DFT results

monoclinic InCu$_{7}$O$_{4}$ (P2/m) was studied in PBE+U, where its average electron effective mass equals 0.33 m₀. tetragonal ordered Cs$_{0.5}$Rb$_{0.5}$GeI$_{3}$ (P4/mmm) was studied in GGA-PBEsol, where its E$_{f}$ equals -1.0 eV/atom. cubic PbF$_{2}$ (Fm$\bar{3}$m) was studied in HSEsol, where its calculated direct band gap equals 5.825 eV. In experiments on it, the band gap is 5.0 eV (cubic). Within PET-OMAD-S (machine-learned potential), Ga5P2As3 (R3m) (-1.5% biaxial strain in the (0001) plane) is found to have an average volume per atom of 21 Å³ per atom. Within PET-OMat-S (machine-learned potential), tetragonal Ca$_{2}$SbVO$_{6}$ (I4/m) is found to have a frequency of the lowest Γ-point optical mode (negative values denote imaginary frequencies) of -151.5 cm-1. tetragonal LaInN$_{2}$ (P4/mmm) (at 12 GPa) was studied in PBEsol+D3, where its average volume per atom equals 14 Å³ per atom. Within r²SCAN, 2H-SiC (P63mc) (started as wurtzite) is found to have a crystal density of 3.223 g/cm^3, an average distance from each atom to its closest neighbor of 1.882 Å, a cell parameter a of 3.075 Å, a c of 5.047 Å and a minimum nearest-neighbour distance for Si of 1.882 Å. In the lab, it shows a density of 3.2 g/cm³ (2H wurtzite, single crystal, X-ray density, X-ray diffraction) and a = 3.082, c = 5.039 Å (α, hexagonal). trigonal ordered GaTe$_{0.25}$Se$_{0.75}$ (P3m1) (+0.75% uniaxial strain parallel to [11$\bar{2}$0]) was studied in rVV10, where its average volume per atom equals 27 Å³ per atom. tetragonal LuNi$_{2}$Si$_{2}$ (I4/mmm) (-3% (001) biaxial strain) was studied in GGA-PBEsol, where its average DOS within approximately ±0.2 eV of the Fermi level equals 0.723 states/eV per atom, its E$_{strained}$ − E$_{unstrained}$ equals 16.52 meV per atom and its average in-plane stress (σ$_{xx}$ + σ$_{yy}$)/2 (tensile > 0) equals -6.294 GPa. Within GGA-PBEsol, tetragonal ordered Ta$_{0.5}$Nb$_{0.5}$N (P4/mmm) (remark: doubtful) is found to have an average DOS within approximately ±0.2 eV of the Fermi level of 0.440 states/eV per atom and a ⟨v$_{F}$⟩ of 8.241 10⁵ m/s. Within GGA-PBE, tetragonal LuSiGeNbO$_{8}$ (I$\bar{4}$m2) (at 4 GPa) is found to have a volume change of -1.998 %. Within GLLB-SC, rhombohedral Bi$_{2}$Te$_{2}$Se (R3m) is found to have a m$_{h}$* (harmonic average over directions) of 0.119 m₀.